## diamond cubic Si (Fd-3m), Au on Si's site next to interstitial O, charge 0, spin 1/2, about Cs symmetry, nucleus: Si with 4 Si at 2.36 Å, 3.83 Å from the atom with the most spin, mean of 2 alike
PBEsol on HSE06 geometries results
remark: the isotropic part lacks core polarization
isotropic hyperfine constant a(²⁹Si): -21.5 MHz
axial component b of the ²⁹Si hyperfine tensor (A∥ = a + 2b): -4.20 MHz

## 4H-SiC (P63mc), V_{C}-V_{C} associate, 4H polytype, charge -1, spin 1/2, on the quasi-cubic site of C and the quasi-cubic site of C, about C1 symmetry, nucleus: Si with 3 C at 1.88 to 1.89 Å, with the most spin
r2SCAN on HSE06 geometries results
remark: the isotropic part lacks core polarization
isotropic hyperfine constant a(²⁹Si): -446 MHz
axial component b of the ²⁹Si hyperfine tensor (A∥ = a + 2b): -45.3 MHz

## β-Si3N4 (P63/m), Ti_{Si}-V_{N} associate, charge -3, spin 1, on the N site with 3 Si at a mean 1.74 Å, about Cs symmetry, nucleus: Si with 4 N at 1.67 to 1.77 Å, 2.95 Å from the atom with the most spin, mean of 2 alike
DFT-HSE06 results
remark: the ground state is unsure; the isotropic part lacks core polarization
isotropic hyperfine constant a(²⁹Si): -9.07 MHz
axial component b of the ²⁹Si hyperfine tensor (A∥ = a + 2b): 0.54 MHz